formula, system, method, remark, result
amorphous InGaZnO4, "O atom (neighbours Ga at 1.89 Å (which has 5 O), Zn at 1.99 Å (4 O), Zn at 2.06 Å (4 O), Ga at 2.10 Å (5 O); 2.58 Å from the defect) at an O vacancy holding two H (charge +1; as two H on metals; the missing O was bonded to 2 In, 1 Ga and 1 Zn; nearest metals Ga at 2.1 Å, In at 2.2 Å, Zn at 2.3 Å, In at 2.5 Å and Zn at 3.2 Å)", HSE06 on r2SCAN geometries, a learned potential made the glass; the structure isn't a minimum in HSE06; this form is never the stable one in HSE06, local s spin magnetization inside the PAW sphere 0.003 electrons; atomic p spin population (PAW sphere) 0.074 electrons
amorphous ternary oxide containing indium and zinc in a mole ratio of 2 to 1, "O atom (neighbours In at 2.08 Å (which has 3 O), In at 2.12 Å (5 O), In at 2.29 Å (6 O); 2.53 Å from the defect) at an O vacancy (charge +1; the missing O was bonded to 4 In; nearest metals In at 1.7 Å, In at 2.4 Å, In at 2.5 Å, In at 2.8 Å and Zn at 3.6 Å)", LAK on r2SCAN geometries, a learned potential made the glass; it may ionize in a larger cell; this form is never the stable one in HSE06, local s spin magnetization inside the PAW sphere 0.004 electrons; atomic p spin population (PAW sphere) 0.063 electrons
amorphous In-Ga-Zn oxide (In:Ga:Zn = 1:1:2), "O atom (neighbours In at 2.14 Å (which has 4 O), In at 2.28 Å (6 O), In at 2.32 Å (5 O), In at 2.32 Å (6 O); 2.75 Å from the defect) at an O vacancy (charge +1; the missing O was bonded to 2 In and 2 Zn; nearest metals Zn at 2.0 Å, In at 2.1 Å, In at 2.3 Å, Zn at 2.5 Å and In at 3.2 Å)", r2SCAN, a learned potential made the glass; this form is never the stable one in HSE06, local s spin magnetization inside the PAW sphere 0.006 electrons; atomic p spin population (PAW sphere) 0.042 electrons
amorphous ternary oxide containing indium and zinc in a mole ratio of 1 to 2, "Zn atom (neighbours O at 1.91, 1.95, 1.99 and 2.02 Å; nearest metal Zn at 2.91 Å; 2.35 Å from the defect) at interstitial H (charge 0; as H on metal; nearest metals Zn at 1.7 Å, In at 2.2 Å, Zn at 2.3 Å, Zn at 2.7 Å and In at 3.2 Å)", r2SCAN, a learned potential made the glass; the structure isn't a minimum in HSE06; this form is never the stable one in HSE06, local s spin magnetization inside the PAW sphere -0.002 electrons; atomic p spin population (PAW sphere) -0.003 electrons; local d spin magnetization in the PAW sphere 0.013 electrons